Simulation summary

1. B2NP (space group Pmn21, no. 31), (100) surface, 12.9 Å slab: HSE06 hybrid DFT electron affinity χ 3.56 eV